## Ba5Bi2O2 (C2/m), (001) surface, 15.5 Å film
r2SCAN meta-GGA results
electron affinity: 1.69 eV

## Si8C2Sn3Ge3 (C2)
HSE06 hybrid DFT results
electronic density of states near the Fermi level (within about 0.4 eV): 0.058 states/eV per atom

## β-indium(II) selenide (P6_3/mmc, No. 194), Se-site Ta (TaSe), site fraction 1/16
rVV10 results
remark: doubtful: the moment doesn't fit the electron count, so bands are partly filled on this k-mesh
net spin magnetic moment per cell: 0.779 μB
highest spin magnetic moment among all atomic sites: 0.283 μB

## Mo3TaTi (Fmm2, No. 42), (010)-oriented surface, 9.1 Å slab
HSE06 hybrid DFT results
computed VBM–CBM gap: 0.00 eV

## Ba2LaO6Ru (R-3, No. 148), Ru-site Se (SeRu), site fraction 1/4
DFT (PBEsol) results
remark: not the ground state
computed gap between the highest occupied and lowest unoccupied levels: 0.000 eV

## GeN2Sr2 (Cmce, No. 64)
r2SCAN+rVV10 results
computed VBM–CBM gap: 0.00 eV

## In3Al4As5Sb2 (Cm), Cd substituting for In (site 2 of 3), 1 in 9
vdW-DF3-opt1 results
remark: doubtful: it includes the strain energy of another functional's geometry
substitution energy E_sub: 0.72 eV

## C5Hf2Nb2Ti (R-3m, No. 166)
DFT (PBEsol) results
formation energy from the elements: -0.85 eV per atom

## GaInP2 (R3m, No. 160), neutral P vacancy defect (VP) (site 7 of 8), 48 atoms per supercell
HSE06 hybrid DFT results
remark: doubtful
net spin magnetic moment per cell: 0.500 μB
highest spin magnetic moment among all atomic sites: 0.050 μB

## Au3Pd4Ti (I4/mmm, No. 139)
HSE06 hybrid DFT results
electronic density of states near the Fermi level (within about 0.4 eV): 0.387 states/eV per atom

## Au2BaGa2 (P4/nmm, No. 129)
DFT (PBEsol) results
electronic density of states near the Fermi level (within about 0.4 eV): 0.545 states/eV per atom

## 2H-stannic sulfide, Sn-site Pd (PdSn), site fraction 1/9
rVV10 results
computed widest band gap in the vicinity of the Fermi level: 0.865 eV
computed gap between the highest occupied and lowest unoccupied levels: 0.865 eV
experiment: undoped SnS2 (berndtite, P-3m1): band gap = 2.1 eV

## CrZr2TaC4 (Cmmm), neutral Cr vacancy, 32-atom cell
r2SCAN meta-GGA results
mean radial shift ⟨Δr⟩ of the defect's first neighbours (negative if inward): 0.142 angstrom
largest host-atom relaxation distance: 0.342 angstrom

## potassium difluorophosphate (Pnma, No. 62)
SevenNet-0 (machine-learned potential) results
formation energy from the elements: -2.52 eV per atom

## BaIrOPtS5 (P1, No. 1)
DFT (PBEsol) results
remark: doubtful: the cell and its end members may not have kept one structure
energy of mixing ΔE_mix (reference states: BaIrPtO6 and BaIrPtS6, both in space group P312): -34.49 meV per atom

## Ta3Ir (Pm-3n)
OFR2 results
electronic density of states near the Fermi level (within about 0.4 eV): 0.538 states/eV per atom